The (10-12) facet of Ho₃N₂Se in P6₃/mmc was studied in r²SCAN, where its work function equals 2.96 eV.
The (110) surface of Ni3Si in Pm-3m (no spin) was studied in r²SCAN, where its work function equals 4.78 eV.
The (010) surface of Fe3Ni in Cmmm was studied in r²SCAN, where its work function equals 4.71 eV.
The (100) surface of W3Ni2N in P4132 (no spin) was studied in r²SCAN, where its work function equals 4.47 eV.